HISS run on W on Ga's site with added H near the interface of amorphous Al2O3 on β-Ga2O3(-201), 0.3 Å inside β-phase Ga₂O₃ from interface #1 (remark: one site in one model; the passivant doesn't stay bonded at the defect; not checked against measurements) finished: Fermi-level position of the +4/+3 charge-state crossover above the β-Ga₂O₃ VBM = 3.19 eV, Fermi-level position of the +3/+1 charge-state crossover above the β-Ga₂O₃ VBM = 4.11 eV